Calculations on a free-standing (-111) film of 6 cation layers cut from monoclinic (P21/c) ZrO2 (bare, doped with 1 Ta for Zr and 1 N for O per 44 Å² cell, dopants in the outermost cation layer) with r2SCAN+rVV10 (remark: not checked against measurements) yield a mean effective coordination number of Ta of 5.6, a mean bond length of Ta of 2.017 Å, a mean Bader charge of Ta of 2.80 e, a mean number of cations bound to N of 4, a mean bond length of N of 2.150 Å and a mean Bader charge of N of -1.60 e.